r2SCAN+rVV10 gives the band of the rock of NH2 bonded to Si (2 modes per cell) at the reacting site before the step N-H* + SiMe2(NMe2)2 → N-SiMe2(NMe2)* + HNMe2 on β-Si3N4(0001) with 6.0 NH2 and 6.0 NH per nm² (1.5 nm² cell) (remark: less sure, as it couples to atoms that were held) a participation of the named motion in the band of 80 %.
r2SCAN+rVV10 predicts that the band of the umbrella of CH3 bonded to C (the higher in wavenumber of 2 such; one mode per cell) at the reacting site after the step Ru(dmbd)(CO)3 → Ru(dmbd)(CO)2* + CO* (dmbd = 2,3-dimethylbutadiene) on bare W(110) (1.1 nm² cell) (remark: the product may have lower forms) has a participation of the named motion in the band of 75 %.
r2SCAN+rVV10 gives the band of the rock of CH3 bonded to C (mixed with the skeletal bend at Mo bonded to three N and Si; skeletal bend at C bonded to three C and N; the 4th highest in wavenumber of 5 such; one mode per cell) at the reacting site after the step Si-H* + Mo(NtBu)2(NMe2)2 → Si-Mo(NtBu)2(NMe2)* + HNMe2 on H–Si(100)(2×1) with one Si–H bond per dimer atom (cell area 1.2 nm²) (remark: the product may have lower forms) a participation of the named motion in the band of 27 %.
r2SCAN+rVV10 gives the band of the torsion of OH bonded to Si (mixed with the torsion of NH2 bonded to N; 3 modes per cell) at the reacting site after the step O-MoCl4* + N2H4 → O-MoCl3(NHNH2)* + HCl (earlier: MoCl5 binds at O-H and loses Cl as HCl) on α-cristobalite SiO2(101) slab bearing 4.9 single silanols (≡Si-OH) per square nanometer of surface (cell area 1.6 nm²) (remark: the product may have lower forms; less sure, as it couples to atoms that were held) a participation of the named motion in the band of 62 %.
r2SCAN+rVV10 gives the band of the bend of OH bonded to two Al and Hf (mixed with the bend of OH bonded to two Al; the lower in wavenumber of 2 such; 2 modes per cell) at the reacting site before the step O-H* + (O)2HfCl2* → (O)3HfCl* + HCl (earlier: HfCl4 binds at O-H and loses Cl as HCl, then the grafted group loses Cl as HCl to another O-H) on α-Al2O3(0001) (hydroxylated, bridging OH: 15.3 nm⁻²) (cell area 1.4 nm²) a participation of the named motion in the band of 46 %.
r2SCAN+rVV10 predicts that the band of the antisymmetric deformation of CH3 bonded to C (mixed with the antisymmetric deformation of CH3 bonded to N; scissor of CH2 bonded to C and N; 9 modes per cell) at the reacting site after the step Hf(NEtMe)4 → Hf(NEtMe)3* + NEtMe* on clean Ge(100)-p(2×2) with buckled dimers (cell area 1.3 nm²) (remark: the product may have lower forms) has a participation of the named motion in the band of 56 %.
r2SCAN+rVV10 gives the band of the rock of CH3 bonded to N (mixed with the antisymmetric N-C stretch of CH3 bonded to N; the 4th highest in wavenumber of 4 such; one mode per cell) at the reacting site after the step SiMe3(NMe2) → SiMe3* + NMe2* on Mo(110) (clean) (cell area 1.1 nm²) (remark: the product may have lower forms) a participation of the named motion in the band of 48 %.
r2SCAN+rVV10 gives the band of the bend of OH bonded to two La (mixed with the bend of OH bonded to three La; one mode per cell) at the reacting site after the step O-H* + MoO2Cl2 → O-MoO2Cl* + HCl on hydroxyl-covered (0001) facet of hexagonal-phase La2O3 (10.0 OH/nm²) (cell area 1.2 nm²) (remark: one of several forms of this termination; the product may have lower forms; less sure, as it couples to atoms that were held) a participation of the named motion in the band of 58 %.
r2SCAN+rVV10 gives the band of the rock of CH2 bonded to C and Ru (mixed with the rock of CH3 bonded to C; C-C stretch of CH3 bonded to C; the higher in wavenumber of 2 such; one mode per cell) at the reacting site after the step Ru(dmbd)(CO)3 → Ru(dmbd)(CO)2* + CO* (dmbd = 2,3-dimethylbutadiene) on Al(111) (clean) (cell area 1.1 nm²) (remark: the product may have lower forms) a participation of the named motion in the band of 31 %.
r2SCAN+rVV10 gives the band of the bend of CH bonded to two C and Ru (mixed with the C-C stretch of CH bonded to two C and Ru; the 4th highest in wavenumber of 6 such; 2 modes per cell) at the reacting site after the step O-H* + RuCp2 → O-Ru(C5H5)* + CpH on HfO2(-111) (monoclinic, hydroxylated, terminal OH 2.3/nm², bridging OH 2.3/nm²) (cell area 1.3 nm²) (remark: the product may have lower forms) a participation of the named motion in the band of 58 %.
r2SCAN+rVV10 gives the band of the Al-Cl stretch of Cl bonded to Al (mixed with the Zn-O stretch of O bonded to Al and two Zn; one mode per cell) at the reacting site after the step O-H* + O-AlCl2* → (O)2AlCl* + HCl (earlier: AlCl3 monomer binds at O-H and loses Cl as HCl) on amorphous InGaZnO4 with 6.9 OH per nm² (1.2 nm² cell) (remark: one small patch, and a learned potential made the glass; other bonds also changed, which the equation doesn't show; the product may have lower forms; less sure, as it couples to atoms that were held) a participation of the named motion in the band of 42 %.
r2SCAN+rVV10 gives the band of the bend of CH bonded to two C and Ru (mixed with the C-C stretch of CH bonded to two C and Ru; C-C stretch of CH bonded to two C; the 4th highest in wavenumber of 6 such; 2 modes per cell) at the reacting site before the step C5H5* + H* → CpH (earlier: CpH dissociates at a bond to H) on Ru(0001) (clean) (cell area 1.0 nm²) a participation of the named motion in the band of 40 %.
r2SCAN+rVV10 gives the band of the skeletal bend at N bonded to two C and two Rh (mixed with the skeletal bend at Rh bonded to N and 9 Rh; the lower in wavenumber of 2 such; one mode per cell) at the reacting site before the step NMe2* + H* → HNMe2 (earlier: HNMe2 dissociates at a bond to H) on Rh(111) (clean) (cell area 1.0 nm²) a participation of the named motion in the band of 52 %.
r2SCAN+rVV10 gives the band of the Ti-O stretch of OH bonded to two Sr and Ti (mixed with the symmetric Sr-O stretch of OH bonded to two Sr and Ti; skeletal bend at OH bonded to two Sr and Ti; 3 modes per cell) on hydroxylated tetragonal SrTiO3(001), SrO-ended, with 3.3 OH that bridge two Sr and 3.3 lattice OH per nm² (cell area 1.2 nm²) (remark: the real surface's full reconstruction is left out; less sure, as it couples to atoms that were held) a participation of the named motion in the band of 45 %.
r2SCAN+rVV10 predicts that the band of the Hf-N stretch of NH bonded to Al and Hf (mixed with the Hf-N stretch of NH2 bonded to Hf; one mode per cell) at the reacting site before the step N-H* + N-Hf(NH2)3* → (N)2Hf(NH2)2* + NH3 (earlier: HfCl4 binds at N-H and loses Cl as HCl, then NH3 replaces the grafted group's Cl with NH2, releasing HCl (three times)) on AlN(10-10) surface with each top-layer Al capped by one NH2 and each top-layer N by one H (cell area 0.9 nm²) (remark: less sure, as it couples to atoms that were held) has a participation of the named motion in the band of 38 %.